Computed values

Q: What does LDA give for NbNiPt (C2/c) (+4.5% biaxial strain in the (001) plane)?
A: The density of states N(E) averaged over approximately EF ± 0.2 eV is 0.736 states/eV per atom.

Q: What does r²SCAN+rVV10+SOC give for Zr2TiTe6 (P-3m1)?
A: The density of states N(E) averaged over approximately EF ± 0.2 eV is 0.347 states/eV per atom.